Simulation summary

PET-OMat-S (machine-learned potential) predicts that PdMg3 (Pm-3m) has a bulk modulus B of 61 GPa.
Experiment gives Cu2O (Pn-3m) a bulk modulus of 105 GPa. LDA predicts that cuprite (dicopper oxide) has a bulk modulus B of 147 GPa.